{"compound": "NiInSn", "space_group": "No. 139", "system": "on the lattice of NiAuSn", "method": "r2SCAN", "minimum optical phonon frequency ω_min at the Γ point (imaginary modes negative) [cm^-1]": 79.20}
{"compound": "Ag2ZnGeSeS3", "space_group": "Cm", "method": "HSE06", "energy relative to the composition-weighted average of Ag2ZnGeS4 and Ag2ZnGeSe4 in their I-42m forms [meV/atom]": 2.986}
{"compound": "KCo2As2", "space_group": "No. 139", "method": "PET-OMat-S (machine-learned potential)", "atomic volume [Å³/atom]": 19.7}
{"compound": "vanadium(V) sulfide (V2S5)", "space_group": "No. 11", "system": "+1% biaxial strain in the (001) plane", "method": "LDA", "atomic volume [Å³/atom]": 18.8}
{"compound": "Ga5N2As3", "space_group": "No. 160", "method": "HSE06", "formation energy [eV atom⁻¹]": -0.14}
{"compound": "TiPd", "space_group": "P4/nmm", "method": "revTPSS", "computed band gap [eV]": 0.00}
{"compound": "TiRh2In", "space_group": "No. 225", "method": "MACE-MPA-0 (machine-learned potential)", "minimum optical phonon frequency ω_min at the Γ point (imaginary modes negative) [cm^-1]": 145.3}
{"compound": "Au2Al2Se3Te", "space_group": "C2", "system": "at 6 GPa", "method": "r2SCAN", "unit-cell edge length a [Å]": 11.32, "lattice parameter b [Å]": 6.152, "c [Å]": 5.860, "D_calc [g/cm3]": 7.514, "mean nearest-neighbor separation [Å]": 2.427, "shortest Se nearest-neighbour distance [Å]": 2.374}
{"compound": "CsRbPb2Br6", "space_group": "Pmn21", "method": "HISS", "remark": "doubtful: it includes the strain energy of another functional's geometry", "energy relative to the composition-weighted average of CsPbBr3 and RbPbBr3 in their Pnma forms [meV/atom]": 0.167}
{"compound": "SnPtS2Te2", "space_group": "No. 10", "method": "r2SCAN+D3(BJ)", "minimum optical phonon frequency ω_min at the Γ point (imaginary modes negative) [cm^-1]": 81.59}
{"compound": "Ga2Al5As5Bi2", "space_group": "No. 160", "method": "PBEsol", "remark": "without LO-TO splitting", "highest optical phonon frequency at Γ [cm^-1]": 356}
{"compound": "Li", "space_group": "Im-3m", "system": "+2.4% uniaxial strain along [001]", "experiment": "unstrained Li (bcc, Im-3m): band gap = 0 eV (a metal, no gap)", "method": "HSE06", "computed band gap [eV]": 0.00}
{"compound": "YInS3", "space_group": "No. 161", "method": "LDA", "electron band mass [mₑ]": 0.39}
{"compound": "magnesium hafnate (MgHfO3)", "space_group": "No. 148", "method": "HSE06", "computed band gap [eV]": 6.74}
{"compound": "ordered ZnS0.5Se0.5", "space_group": "No. 26", "method": "PBEsol", "formation energy [eV atom⁻¹]": -0.74}
{"compound": "ordered LaZnAs0.5P0.5", "space_group": "No. 12", "method": "r2SCAN", "D_calc [g/cm3]": 6.556, "mean nearest-neighbor separation [Å]": 2.644, "unit-cell edge length a [Å]": 18.99, "lattice parameter b [Å]": 4.136, "c [Å]": 7.164, "angle β between the conventional lattice vectors a and c [degrees]": 112.1}